{"compound": "MgTaNbO₆", "space_group": "#102", "system": "neutral Nb antisite on the Ta site (NbTa), 36-atom cell, from the pure elements", "method": "DFT-PBE", "energy of formation [eV]": 0.5}
{"compound": "Cu7Ni", "space_group": "Fm-3m", "system": "neutral Ni-on-Cu antisite (next to 12 Cu), 32-atom cell, Ni-rich", "method": "MACE-MPA-0 (machine-learned potential)", "energy of formation [eV]": 0.1}
{"compound": "TaNbO₅", "space_group": "#6", "system": "neutral O vacancy (VO) (next to 2 Nb), 28-atom cell, from the pure elements", "method": "optB88-vdW", "remark": "doubtful: it includes the strain energy of another functional's geometry", "energy of formation [eV]": 5.0}
{"compound": "YSc₂Ga₂N₅", "space_group": "#166", "system": "neutral Y antisite on the Sc site (YSc), 30-atom cell, from the pure elements", "method": "DFT-PBEsol", "energy of formation [eV]": 0.8}
{"compound": "HfPtSi₂", "space_group": "#31", "system": "neutral Pt antisite on the Si site (PtSi) (next to 4 Hf, 3 Pt and 3 Si), 32-atom cell, from the pure elements", "method": "DFT-PBEsol", "energy of formation [eV]": -0.9}
{"compound": "fcc Ru", "system": "neutral native Ru interstitial (Ruᵢ), 27-atom cell, from the pure elements", "method": "EAM (force field)", "energy of formation [eV]": 4.3}
{"compound": "InAlO3", "space_group": "P63/mmc", "system": "neutral In vacancy, 30-atom cell, from the pure elements", "method": "DFT-PBEsol", "energy of formation [eV]": 8.8}
{"compound": "TiSnSe₂Te₂", "space_group": "#6", "system": "neutral Sn antisite on the Ti site (SnTi), 24-atom cell, from the pure elements", "method": "PET-OMat-S (machine-learned potential)", "remark": "doubtful: it includes the strain energy of another functional's geometry", "energy of formation [eV]": 2.3}
{"compound": "BaPbTi₂O₆", "space_group": "#107", "system": "neutral Li in an interstitial position (Liᵢ), 30-atom cell, from the pure elements", "method": "DFT-PBE", "remark": "doubtful: it includes the strain energy of another functional's geometry", "energy of formation [eV]": 0.5}
{"compound": "HfTaN₂", "space_group": "#187", "system": "neutral native N interstitial (Nᵢ), 36-atom cell, from the pure elements", "method": "DFT (r2SCAN)", "remark": "doubtful: two programs disagree under PBEsol", "energy of formation [eV]": 3.3}
{"compound": "ordered Ge₀.₅Si₂.₅N₄", "space_group": "#82", "system": "neutral Si vacancy (VSi) (site 1 of 2), 28-atom cell, from the pure elements", "method": "SevenNet-l3i5 (machine-learned potential)", "energy of formation [eV]": 9.8}
{"compound": "InGa₄AlSb₆", "space_group": "#146", "system": "neutral Sb vacancy (VSb) (next to 4 Ga), 24-atom cell, from the pure elements", "method": "DFT-PBEsol", "energy of formation [eV]": 2.9}
{"compound": "rhombohedral B₄C", "system": "neutral B vacancy (VB) (next to 5 B and 1 C), 30-atom cell, C-rich", "method": "DFT (r2SCAN)", "remark": "doubtful: it includes the strain energy of another functional's geometry", "energy of formation [eV]": 4.4}
{"compound": "HfZr3O8", "space_group": "I-42m", "system": "neutral Hf-on-Zr antisite (site 2 of 2), 24-atom cell, from the pure elements", "method": "MACE-MPA-0 (machine-learned potential)", "energy of formation [eV]": -0.6}
{"compound": "PtTe", "space_group": "#166", "system": "neutral native Pt interstitial (Ptᵢ), 28-atom cell, Te-rich", "method": "DFT-PBEsol", "energy of formation [eV]": 1.2}
{"compound": "BiSbTe3", "space_group": "P1", "system": "neutral Bi vacancy (site 1 of 3), 30-atom cell, from the pure elements", "method": "PBE+D3(BJ)", "remark": "doubtful", "energy of formation [eV]": 1.9}
{"compound": "ordered W₀.₇₅Mo₀.₂₅Ge₀.₂₅Si₁.₇₅", "space_group": "#8", "system": "neutral Mo antisite on the W site (MoW) (site 1 of 3), 36-atom cell, from the pure elements", "method": "rev-vdW-DF2", "remark": "doubtful: it includes the strain energy of another functional's geometry", "energy of formation [eV]": -0.5}
{"compound": "ordered MoSSe₀.₅Te₀.₅", "space_group": "#156", "system": "neutral Te vacancy (VTe), 24-atom cell, from the pure elements", "method": "r2SCAN+D3(BJ)", "energy of formation [eV]": 1.9}
{"compound": "W4Ge3Si5", "space_group": "Pm", "system": "neutral Si-on-W antisite (site 1 of 4), 24-atom cell, from the pure elements", "method": "DFT-PBEsol", "energy of formation [eV]": 4.2}
{"compound": "ordered Mg₀.₇₅Zn₀.₂₅O", "space_group": "#166", "system": "neutral H in an interstitial position (Hᵢ), 32-atom cell, from the pure elements", "method": "WC", "remark": "doubtful: it includes the strain energy of another functional's geometry", "energy of formation [eV]": 3.1}
{"compound": "211 MAX phase Nb₂CAl", "system": "neutral Nb vacancy (VNb), 32-atom cell, from the pure elements", "method": "PET-OMAD-S (machine-learned potential)", "energy of formation [eV]": 4.0}
{"compound": "MgCdZnO₃", "space_group": "#8", "system": "neutral Cd vacancy (VCd) (site 2 of 2), 36-atom cell, from the pure elements", "method": "DFT-PBE", "energy of formation [eV]": 4.6}
{"compound": "Zn₂Ti₃O₈", "space_group": "#166", "system": "neutral Zn antisite on the Ti site (ZnTi), 26-atom cell, from the pure elements", "method": "SevenNet-l3i5+D3(BJ) (machine-learned potential)", "energy of formation [eV]": 8.0}
{"compound": "GaAlPSb", "space_group": "Cm", "system": "neutral P-on-Sb antisite, under -1.5% of biaxial strain in the (10-10) plane (on the ordered crystal's own axes), 36-atom cell, from the pure elements", "method": "SevenNet-l3i5+D3(BJ) (machine-learned potential)", "energy of formation [eV]": -0.9}